Calculations on tetragonal Na$_{5}$Sr$_{2}$As$_{3}$ (space group I4/mmm, No. 139) with MACE-MPA-0 (machine-learned potential) yield an E$_{form}$ of -0.6 eV/atom. With DFT-LDA, we obtain for orthorhombic In$_{2}$TeP (space group Imma, No. 74) an E$_{form}$ of 0.0 eV/atom. With DFT (PBEsol), we obtain for tetragonal LuTaO$_{4}$ (space group P$\bar{4}$m2, No. 115) an E$_{form}$ of -3.2 eV/atom. Calculations on monoclinic W$_{2}$Ti$_{2}$S$_{7}$Se (space group Cm, No. 8) with PBE+D3(BJ) yield an E$_{form}$ of -1.0 eV/atom. With revTPSS, we obtain for GeBi2Se2Te2 (space group Imm2) (remark: doubtful: it includes the strain energy of another functional's geometry) an E$_{form}$ of -0.2 eV/atom. With SevenNet-l3i5 (machine-learned potential), we obtain for orthorhombic SnGeSi$_{2}$S$_{8}$ (space group Imm2, No. 44) an E$_{form}$ of -0.2 eV/atom. With r2SCAN+rVV10, we obtain for GeYGa3Te7 (space group P3m1) an E$_{form}$ of -0.5 eV/atom. With DFT (PBE), we obtain for a sheet of GaSb an E$_{form}$ of 0.1 eV/atom. With r2SCAN meta-GGA, we obtain for cubic Sr$_{2}$ZrTiO$_{6}$ (space group Fm$\bar{3}$m, No. 225) an E$_{form}$ of -3.5 eV/atom. Calculations on trigonal Au$_{2}$Ge$_{2}$Te$_{5}$ (space group P$\bar{3}$m1, No. 164) with DFT (PBE) yield an E$_{form}$ of 0.0 eV/atom. With BLYP, we obtain for hexagonal Sc$_{2}$TlBi$_{3}$ (space group P$\bar{6}$m2, No. 187) (remark: doubtful: it includes the strain energy of another functional's geometry) an E$_{form}$ of -0.3 eV/atom. With DFT-LDA, we obtain for NbSeTe (space group P63mc) (remark: doubtful: it includes the strain energy of another functional's geometry) an E$_{form}$ of -0.7 eV/atom. Calculations on trigonal MnNiP$_{2}$ (space group P$\bar{3}$m1, No. 164) with PET-OMat-S (machine-learned potential) yield an E$_{form}$ of -0.5 eV/atom. Calculations on hexagonal AgFeP (space group P$\bar{6}$2m, No. 189) with DFT-LDA (remark: doubtful: it includes the strain energy of another functional's geometry) yield an E$_{form}$ of 0.4 eV/atom. Calculations on tetragonal SrPbSn$_{2}$O$_{6}$ (space group P4/mmm, No. 123) with DFT (PBE) yield an E$_{form}$ of -1.7 eV/atom. Calculations on rhombohedral NiCu$_{3}$Al (space group R3m, No. 160) with DFT (PBE) yield an E$_{form}$ of 0.0 eV/atom.